Simulation summary

With vdW-DF, we obtain for scheelite SrWO4 (I41/a) (+4.5% shear strain between [001] and [100]) an average electron effective mass of 2.57 m₀.